First-principles data

crystal & space group & theory & remark & result \\
\hline
tetragonal intermetallic YCuGa5 & No. 123 & PET-OMat-S (machine-learned potential) & without LO-TO splitting & maximum zone-center phonon frequency (no LO-TO splitting) 211 1/cm \\
tetragonal calcium palladium rhodium germanide CaPdRhGe2 & No. 119 & MS-B86bl & - & average volume per atom 18 Å³ per atom \\
orthorhombic BeGePAs & No. 24 & r²SCAN & - & formation energy -0.3 eV atom⁻¹ \\
orthorhombic intermetallic Er2Ni2Sn & No. 71 & GGA-PBEsol & not the ground state & average volume per atom 19 Å³ per atom \\
BaZn2Pb3S6 & C2/m & r²SCAN & without LO-TO splitting & maximum zone-center phonon frequency (no LO-TO splitting) 313 1/cm \\
orthorhombic SnSi3CGe3 & No. 25 & GFN1-xTB (tight binding) & without LO-TO splitting & maximum zone-center phonon frequency (no LO-TO splitting) 736 1/cm \\
tetragonal intermetallic CaNb2Ir2 & No. 139 & r²SCAN-L & - & average volume per atom 21 Å³ per atom \\
tetragonal silver manganese lead telluride Ag2MnPbTe4 & No. 121 & GGA-PBEsol & - & shear sound speed (polycrystalline) 0.992 km/s; Debye temperature derived from elastic moduli 105.8 K \\